Computed values

| formula | space group | case | functional | remark | result |
|---|---|---|---|---|---|
| amorphous In-Zn oxide (In:Zn = 1:1) | - | O atom (bonded to 2 In and 1 Zn at 1.90 to 2.09 Å), defect-free, quenched sample 6 | LAK on r²SCAN geometries | such values missed their lab check; a learned potential made the glass | ¹⁷O quadrupole coupling constant (C_Q) 4.56 MHz |
| single palladium solute atom on a substitutional site 3.6 Å below the (100) surface of copper | - | - | RPBE on rescaled rev-vdW-DF2 geometries | the same calculation in rev-vdW-DF2 missed its lab check on pure metals | Pd_Cu defect formation energy with chemical potentials from solid Pd and solid Cu -0.41 eV; impurity segregation energy, E(this site) − E(same site type 5.4 Å deep) 0.00 eV |
| 3C-silicon carbide | No. 216 | Mo interstitial defect, at the energy minimum of the migration path | DFT-r2SCAN | not checked against measurements | trace of the relaxation volume tensor for q = +1, E$_{F}$ at the VBM 18.6 Å3; relaxation volume at charge +1, Fermi level at the bottom of the conduction band 18.1 Å3 |
| clean (111) surface of aluminum | - | C atom (bonded to 3 H and N; one of 6 alike) of intact adsorbed HfCp(NMe2)3, at a coverage of 0.91/nm² | PBEsol ΔSCF on r²SCAN+rVV10 geometries | not checked against measurements; the hole is probably overscreened in this small cell; a charge-transfer final state, so the main line may lie higher | chemical shift ΔE$_{b}$ of the C 1s core level, vacuum-referenced by adding the adsorbate-free surface's work function, relative to C bound to 3 H and N in an isolated HfCp(NMe2)3 molecule 0.40 eV |
| Ni on Si's site near the interface of pseudomorphic Si0.75Ge0.25 on Si(001) | - | site with 4 bonded Si neighbours, 1.9 Å into Si from interface 1 | HISS | one site in one model | effective correlation energy U_eff at charge state +1 0.25 eV; effective correlation energy U_eff at charge state 0 0.57 eV; effective correlation energy U_eff at charge state -1 0.41 eV |
| bixbyite indium oxide | - | N–N complex (N$_{O}$–N$_{O}$), charge state +2, total spin 1, approximate point group C2 | r²SCAN on HSE06 geometries | such values missed their lab check; not corrected for spin contamination | ZFS parameter D (spin-spin only) 21068 MHz; absolute value of the rhombic ZFS parameter E (spin-spin part) 190 MHz |
| Ru(10$\bar{1}$0) with 1.1 O/nm² on the terrace | - | etch step *RuO3 + *O → RuO4(g) (the Ru is an adatom, and takes O from the terrace), surface unit cell of 0.92 nm² | r²SCAN+rVV10 | r2SCAN+rVV10's magnetism here may be an artefact; the saddle may be that of another motion | zero-point-energy contribution to the activation barrier -0.02 eV |
| SiO$_{2}$ layer on the (001) surface of silicon | - | O atom (bonded to 2 Si at 1.64 Å with an angle of 154°; 3.8 Å from the defect's centre; 0.3 Å into the Si from the interface) at a Si dangling bond (backed by three Si, a model of the Pb1 centre) with added S (charge -1; at the interface) in a stack | DFT-HSE06 | one small model of the interface | ground-state IAO charge of O -0.90 e |
| amorphous Ga-Zn oxide (Ga:Zn = 1:5) | - | O atom (neighbours Ga at 1.80 Å (which has 3 O), Zn at 2.06 Å (4 O), Zn at 2.11 Å (4 O), Zn at 2.16 Å (4 O); 2.41 Å from the defect) at an O vacancy (charge +2; the missing O was bonded to 2 Ga and 1 Zn; nearest metals Ga at 1.9 Å, Zn at 2.2 Å, Zn at 3.3 Å, Zn at 3.5 Å and Zn at 3.5 Å), 1 eV broadening, energy scale calibrated to ZnO's measured peak | LAK with a full core hole on r²SCAN geometries | such values missed their lab check; a learned potential made the glass; includes a lasting rearrangement of the glass | position of the 5th of 5 absorption peaks at the O K edge 544.7 eV |
| gas-phase ion-pair formation e⁻ + ScH(tBu)2 → ScH(tBu)⁺ + tBu⁻ + e⁻ | - | - | ωB97M-V//ωB97X-D3(BJ) | not checked against measurements | 0 K thermochemical threshold energy 8.30 eV |
| inward diffusion of O at the Si-terminated ZrSi2(021) surface | - | axes c < a < b, the most weakly bound atom of an adsorbed layer of 4.9 O atoms/nm² (3 per cell), with the others left on the surface, from its most stable site up to 2.58 Å deep to that 2.58 to 5.16 Å deep | r²SCAN+rVV10 on rescaled rev-vdW-DF2 geometries | not checked against measurements | zero-point-exclusive overall barrier height 1.34 eV |
| amorphous Pd$_{80}$Si$_{20}$ with one added Zn atom | - | optimized from starting points in the largest free-volume pockets, avg. over sites | PBEsol on r²SCAN geometries | not checked against measurements; a learned potential made the glass | insertion energy relative to bulk Zn -0.43 eV; insertion energy at the transition state of the easiest hop, with respect to bulk Zn 0.35 eV |